Calculated properties

## Pt$_{2}$ScSn [P6$_{3}$/mmc], neutral Pt interstitial, 32-atom supercell, referenced to the pure elements
r2SCAN results
formation energy: 0.01 eV

## Y2TiPt3Al4 [P-4m2], neutral Al vacancy (site 3 of 3), 30-atom cell, from the pure elements
PET-OMat-S (machine-learned potential) results
formation energy: 0.96 eV

## AuK$_{2}$Na$_{3}$O$_{4}$ [C2/m], neutral K interstitial, 30-atom supercell, referenced to the pure elements
SevenNet-0 (machine-learned potential) results
formation energy: 0.58 eV

## Cd$_{4}$MgS$_{8}$Zn$_{3}$ [Pm], neutral vacant Cd site (site 4 of 4), 32-atom supercell, referenced to the pure elements
PBEsol results
remark: doubtful
formation energy: 3.98 eV